LDA predicts that Bi substituting for Ta in Cs2TaClBr5 (I4mm) (1 in 4) has an average DOS within approximately ±0.4 eV of the Fermi level of 0.603 states/eV per atom.
HSE03 predicts that a Mo substitutional on Au in Ni2AuSn4 (No. 166) (1 out of 4) has an average DOS within approximately ±0.4 eV of the Fermi level of 0.345 states/eV per atom.
BEEF-vdW gives a neutral Pu-site vacancy (15-fold site) in PuB2C (No. 166) (simulation box of 24 atoms) an average DOS within approximately ±0.4 eV of the Fermi level of 1.118 states/eV per atom, a spin polarization near the Fermi level of 75.88 %, a total spin moment per cell of 22.52 μB and a highest spin moment of any atom of 4.769 μB.
r²SCAN predicts that YRuSn3 (No. 107) has an average DOS within approximately ±0.4 eV of the Fermi level of 0.391 states/eV per atom.